Calculated properties

Crystal, Space group, System, Method, Remark, Result
TaAs (tantalum arsenide), No. 109, "Cd substituting for Ta (Cd_Ta), dopant: Cd, 25%", PBEsol, -, theoretical electronic gap between occupied and empty levels 0.000 eV
GeSb2Te4 (GST124), No. 160, "Be substituting for Sb (Be_Sb) (site 1 of 2), 1 out of 8", rev-vdW-DF2, -, theoretical electronic gap between occupied and empty levels 0.000 eV
Sc3BSn, No. 166, -, HSE06, -, theoretical electronic gap between occupied and empty levels 0.000 eV
K2UO4, I4/mmm, "Pu substituting for U, 1 in 5", r2SCAN, -, theoretical electronic gap between occupied and empty levels 0.854 eV
Fe4TiSi3, No. 123, "neutral Si-on-Ti antisite defect (Si_Ti), calculated in a cell of 32 atoms", LDA, -, theoretical electronic gap between occupied and empty levels 0.000 eV
rock-salt SnSe, Fm-3m, "Li substituting for Sn, 1 in 16", AM05+U, -, theoretical electronic gap between occupied and empty levels 0.000 eV
Sn3Ge3Si2, No. 25, "C substituting for Si (C_Si) (next to 2 Ge and 2 Sn), 1 out of 8", HSE12s, -, theoretical electronic gap between occupied and empty levels 0.028 eV
InVO4 (indium vanadate), No. 30, "neutral vanadium vacancy (Vac_V), calculated in a cell of 24 atoms", HSE06, -, theoretical electronic gap between occupied and empty levels 0.671 eV; total spin magnetic moment of the cell 5 μB; maximum site-projected spin moment 0.775 μB
Cd4SeTe3, No. 6, "neutral Cd-on-Te antisite defect (Cd_Te) (site 4 of 6), calculated in a cell of 32 atoms", PBEsol, -, theoretical electronic gap between occupied and empty levels 0.125 eV
La2BiO5, No. 5, "S substituting for O (S_O) (site 2 of 5), 1 out of 20", PBEsol, -, theoretical electronic gap between occupied and empty levels 0.356 eV
InGaAlSb3, P3m1, "neutral In vacancy (site 2 of 2), 36-atom cell", HSE06, -, theoretical electronic gap between occupied and empty levels 0.000 eV
HCuTlSO5, No. 11, -, HSE06, -, theoretical electronic gap between occupied and empty levels 3.775 eV; maximum site-projected spin moment 0.769 μB
InGa3N4, No. 160, "neutral Ga vacancy (V_Ga) (site 1 of 3), calculated in a cell of 32 atoms", PBEsol, "doubtful: the moment doesn't fit the electron count, so bands are partly filled on this k-mesh", theoretical electronic gap between occupied and empty levels 0.000 eV
LaY2Lu3O9, No. 8, "neutral Lu vacancy (V_Lu) (site 2 of 3), calculated in a cell of 30 atoms", DD-r2SCANH, -, theoretical electronic gap between occupied and empty levels 2.781 eV; total spin magnetic moment of the cell 3 μB; maximum site-projected spin moment 0.884 μB
Pb2CdSeTe2, No. 12, "neutral Cd vacancy (V_Cd) (next to 6 Te), calculated in a cell of 36 atoms", PBEsol, -, theoretical electronic gap between occupied and empty levels 0.000 eV
Sr2HgPBi, No. 2, -, SOGGA, "doubtful: the k-points may have missed a band edge, or a crossing of bands", theoretical electronic gap between occupied and empty levels 0.083 eV
stannite Cu2CdSnTe4, -, "Cr substituting for Cu (Cr_Cu), 1 out of 8", LDA, -, theoretical electronic gap between occupied and empty levels 0.000 eV
Nb3S5, P1, -, HISS, -, theoretical electronic gap between occupied and empty levels 0.023 eV
SnSi6, No. 12, "neutral Si vacancy (V_Si) (site 2 of 6), calculated in a cell of 42 atoms", r2SCAN, "doubtful: the moment doesn't fit the electron count, so bands are partly filled on this k-mesh", theoretical electronic gap between occupied and empty levels 0.000 eV
Ba2ScTaO6, No. 123, "neutral Ta self-interstitial (Ta_i), calculated in a cell of 30 atoms", LDA, -, theoretical electronic gap between occupied and empty levels 0.000 eV
8H-silicon carbide, -, "Se substituting for C (Se_C) (site 4 of 4), dopant: Se, 3.12%", GFN1-xTB (tight binding), -, theoretical electronic gap between occupied and empty levels 0.424 eV
Tl2Cu2HfSe4, No. 12, -, PBEsol, -, theoretical electronic gap between occupied and empty levels 0.090 eV
In3Ga4AlSb8, No. 6, -, WC, -, theoretical electronic gap between occupied and empty levels 0.022 eV
SrIn2N2, No. 194, "neutral In-on-Sr antisite defect (In_Sr), calculated in a cell of 40 atoms", PBEsol, -, theoretical electronic gap between occupied and empty levels 0.000 eV
Zn2BiVO6, No. 2, "Cd substituting for Bi (Cd_Bi), 1 out of 4", HISS, -, theoretical electronic gap between occupied and empty levels 3.029 eV; total spin magnetic moment of the cell 1 μB; maximum site-projected spin moment 0.853 μB
VNbO4, Pmma, "Co substituting for V, 1 in 4", HISS, -, theoretical electronic gap between occupied and empty levels 2.770 eV; total spin magnetic moment of the cell 8 μB; maximum site-projected spin moment 2.661 μB
CsK3Mg2Pb2, No. 6, -, r2SCAN, -, theoretical electronic gap between occupied and empty levels 0.139 eV
Hg12Zn6TeS11Se6, No. 8, -, LDA, -, theoretical electronic gap between occupied and empty levels 0.000 eV
Zn8S3Se3Te2, No. 156, "As substituting for Te (As_Te) (site 1 of 2), 1 out of 6", PBEsol, -, theoretical electronic gap between occupied and empty levels 0.000 eV
TiSn3S4Se4, Pm, "Bi substituting for Sn (site 3 of 3), 1 in 6", LDA, -, theoretical electronic gap between occupied and empty levels 0.000 eV
In2Ga3AsSb4, No. 8, "neutral Sb-on-Ga antisite defect (Sb_Ga) (site 2 of 3), calculated in a cell of 30 atoms", HSEsol, -, theoretical electronic gap between occupied and empty levels 0.000 eV
zinc-blende ZnPo, -, "Au substituting for Zn (Au_Zn), 1 out of 16", BLYP, -, theoretical electronic gap between occupied and empty levels 0.000 eV